LAK on r²SCAN geometries predicts that an In atom (bonded to 5 O at 2.09 to 2.21 Å) in InGaZnO₄ in a low-density amorphous state at 5.53 g/cm³ (defect-free quenched configuration #7) (remark: such values missed their lab check, which had only other elements; a learned potential made the glass) has a quadrupole coupling constant C_Q of ¹¹⁵In of -126 MHz.